First-principles data

compound & case & theory & share of the mode's kinetic energy (on the defect's H) & share of the mode's kinetic energy (on an O 0.98 Å from the defect's H) \\
\hline
m-HfO2 & H interstitial defect complexed with Sc incorporated on the Hf sublattice, charge 0, C1 symmetry, local vibrational mode: the highest of 3, mainly a stretch of O-H & r²SCAN & 0.94 & 0.06 \\